{"compound": "hydroxylated α-cristobalite SiO2(101) (single silanols, 4.9 OH/nm²)", "system": "band of the symmetric C-H stretch of CH2 bonded to C and N (mixed with the symmetric C-H stretch of CH3 bonded to N; the lower in wavenumber of 2 such; one mode per cell) at the reacting site after the step O-H* + Hf(NEtMe)4 → O-Hf(NEtMe)3* + HNEtMe, 1.6 nm² surface cell", "method": "r2SCAN+rVV10", "remark": "the product may have lower forms", "mean bond length ⟨r⟩ of the stretching bonds [Å]": 1.105, "Cartesian force constant of the bonded pair projected onto the bond axis [eV/Å²]": 26.4}